DFT results

Q: What does DFT-r2SCAN give for ordered MgS₀.₂₅Se₀.₇₅ [Cc] (remark: doubtful: it includes the strain energy of another functional's geometry)?
A: The energy relative to the Pm order is 0.351 meV/atom.